DFT results

ωB97M-V//ωB97X-D3(BJ) predicts that the gas-phase fragmentation of the loose ion–neutral complex GaCl$_{2}$(NH$_{3}$)⁻ to Cl⁻ + GaCl(NH$_{3}$) (remark: not checked against measurements) has a dissociation energy at 0 K of 1.38 eV.
PBE0-D3(BJ) gives the gas-phase reaction TiCl3(SH) → TiCl3 + SH a Ti-S distance to the leaving ligand in the reactant of 2.254 Å, a total Wiberg-Mayer bond order to the leaving ligand of 1.16, a relaxed force constant of the bond that breaks of 220 N/m, a Bader charge on the leaving ligand in the reactant of -0.40 e and an electronic dissociation energy to unrelaxed fragments of 298 kJ/mol.
rev-vdW-DF2//r2SCAN+rVV10 gives the etch step (*C)3Si(OH) + HBr(g) → (*C)3SiBr + H2O(g) (HBr replacing OH) on 4H-SiC(0001) with all surface Si atoms passivated by one OH each (periodic slab with a lateral area of 0.98 nm²) (remark: r2SCAN+rVV10 missed its lab check on barriers; a higher saddle may lie on the way; on the hexagonally stacked one of this polytype's two terraces; the saddle covers only a later part of the step; the saddle covers only part of the step; the saddle may be that of another motion) a reverse barrier (from the adsorbed products) of 2.13 eV.
B3LYP-D4/C-PCM gives the intermediate in the aqueous cleavage of the Ti-N bond of Ti(NH2)3-NHTi(NH2)3 (a cluster model of a nitrogen-rich nitride of Ti) by H3PO4 (3 further explicit waters, etchant at 1 mol/L, a path on which the metal first binds the new group; at this point: with the bond whole and a new group other than water on the metal) a Ti-N distance (bond to the leaving group) of 2.119 Å.
PBEsol ΔSCF on r2SCAN+rVV10 geometries predicts that an O atom (in C7H6O; bonded to C, and to Si of the surface) of reacted benzaldehyde (inserted into a surface Si-Si bond) on (2×1)-reconstructed Si(100) surface with one Si–OH and one Si–H per dimer, all Si–OH on the same side of the row (surface coverage 0.85 nm⁻²) (remark: not checked against measurements; other products may be lower) has a core-level O 1s binding-energy shift (relative to O bonded to C in gaseous benzaldehyde) of -1.28 eV.
HSE06 + transition-state theory with a kT/h prefactor predicts that O vacancy in the vicinity of the a-In$_{3}$GaZn$_{2}$O$_{8}$/a-Al$_{2}$O$_{3}$ interface (1.3 Å into the amorphous In3GaZn2O8 from interface 1, total charge 0, reaction: the O vacancy + H2 → 2 H on its cations) (remark: one path at one site in one model; an end point may not be fully relaxed; not checked against measurements) has a log10 of the zero-point-corrected forward rate per second (at 125 °C) of 5.7, a log10 of the zero-point-corrected forward rate per second (at 400 °C) of 8.9, a log10 of the zero-point-corrected reverse rate per second (at 125 °C) of -4.5 and a log10 of the zero-point-corrected reverse rate per second (at 400 °C) of 2.9.
r2SCAN-D4//ωB97X-D3(BJ) gives gaseous Bi(OH)3 (name: trihydroxobismuth) (remark: not checked against measurements) a vertical ionization energy of 9.97 eV, an adiabatic ionization energy of 9.63 eV, an adiabatic electron affinity of 0.65 eV and an anion vertical detachment energy of 2.13 eV.
transition-state theory on r2SCAN+rVV10 gives the reaction Mo(CO)6 → Mo(CO)5* + CO on Si0.5Ge0.5(100)-(2×1), with one H on each dimer atom (1.22 nm² cell, gas at 10 Pa) (remark: this method missed its lab check on sticking probabilities; one random arrangement of the alloy) a Arrhenius activation energy of the reaction from the adsorbed state (250 °C) of 1.37 eV, a log10 of the prefactor of the reaction from the adsorbed state in s⁻¹ (250 °C) of 13.7, a log10 of the rate constant of the reaction from the adsorbed state in s⁻¹ (250 °C) of 0.5, a log10 of the reverse rate constant in s⁻¹ (250 °C) of 5.1 and a log10 of the reaction probability per collision (250 °C) of -13.0.
rev-vdW-DF2 predicts that the reaction RuF* + H* → Ru* + HF* on Al-terminated RuAl(100) (remark: this method missed its lab check; an earlier saddle may be higher) has an activation barrier from the separately adsorbed reactants of 1.29 eV.
r2SCAN predicts that an O atom (bonded to 3 In and 1 Ga; 3.40 Å from the defect) at an O vacancy holding one H (charge -1; as H on metal; the missing O was bonded to 3 In; nearest metals In at 1.9 Å, In at 1.9 Å, In at 2.0 Å, Zn at 2.9 Å and Ga at 3.5 Å) in amorphous InGaZnO$_{4}$ cooled from the melt at 3 K/ps (remark: such values missed their lab check; a learned potential made the glass; metals trap two of the electrons, and in HSE06 such forms are almost never as stable as charge +1; includes a lasting rearrangement of the glass) has a quadrupole coupling C_Q of ¹⁷O of -2.50 MHz and a field-gradient asymmetry η of 0.15.
transition-state theory on optB88-vdW//r2SCAN+rVV10 predicts that the reaction SiMe3(NMe2) → SiMe3* + NMe2* (SiMe3(NMe2) = (dimethylamino)trimethylsilane) on W(110) surface covered by half a monolayer of oxygen on triply coordinated sites in a (2×1) pattern (1.13 nm² surface unit cell, gas-phase pressure of 10 Pa) (remark: r2SCAN+rVV10 missed its lab check on sticking probabilities; with estimated vibrations) has a log10 of the net rate per site in s⁻¹, ignoring competing reactions (150 °C) of -2.4, a log10 of the net rate per site in s⁻¹, ignoring competing reactions (250 °C) of -2.6, a log10 of the net rate per site in s⁻¹, ignoring competing reactions (350 °C) of -2.8 and a log10 of the net rate per site in s⁻¹, ignoring competing reactions (450 °C) of -3.6.
HISS gives the chlorine-on-oxygen substitutional defect in amorphous indium-gallium-zinc oxide (In:Ga:Zn molar ratio of 1:1:2) (where the host O had one 1.97 Å bond to Zn and three bonds to In of 2.12, 2.17 and 2.30 Å) (remark: a learned potential made the glass; not checked against measurements; one site in one model; includes a lasting rearrangement of the glass) a transition level below conduction band (+1/-1) of 0.33 eV.